DFT results

With r²SCAN, we obtain for polar orthorhombic (Pca21) HfO2 with Sc on 6.25% of the cation sites and V on 6.25% of the cation sites (stress-free, one quasi-random Hf28Sc2V2O64 cell, uniform polarization reversal with oxygen crossing the cation planes, through Pbcm) (remark: the same calculation in r2SCAN+rVV10 missed its lab check; real films switch at far lower fields) an intrinsic coercive field from the path's steepest slope (forward) of 14.7 MV/cm and an intrinsic coercive field from the path's steepest slope (backward) of 14.0 MV/cm.
With DFT-LDA, we obtain for (Ca, Zr)-codoped w-AlN with Ca on 16.7% and Zr on 16.7% of cation sites ((0001)-oriented film at +1% epitaxial strain, biaxial, one Al$_{32}$Ca$_{8}$Zr$_{8}$N$_{48}$ special quasirandom structure, uniform switching through the hexagonal layered (h-BN-type) phase) (remark: the same calculation in r2SCAN+rVV10 missed its lab check; real films switch at far lower fields) an intrinsic coercive field from the path's steepest slope (forward) of 21.0 MV/cm and an intrinsic coercive field from the path's steepest slope (backward) of 21.0 MV/cm.